First-principles data

Formula & Space group & Case & Theory & Result \\
\hline
Cr₂RhCo & No. 225 & - & DFT (PBEsol) & calculated bandgap 0.0 eV \\
CoNiCu₂Al₄ & No. 123 & m/n superlattice, m = 2, n = 2 & PET-OMat-S (machine-learned potential) & cell volume per atom 13 Å³/atom \\